## hydroxylated β-Ga2O3(010) with 5.8 terminal and 5.8 bridging OH/nm², reaction O-H* + ZrCl4 → O-ZrCl3* + HCl (first ligand exchange), 1.37 nm² supercell
r2SCAN+rVV10 results
remark: this method missed its lab check on barriers; other bonds change too; the path ends above the lowest product, and the step's own rise may be far lower
overall barrier height, largest energy difference between any state and a later, higher one, counting desorption: 0.98 eV